Simulation summary

| Compound | Space group | Theory | Incompressibility [GPa] |
|---|---|---|---|
| Mg2FeIr5B2 | P4/mbm, No. 127 | DFT (r2SCAN) | 239 |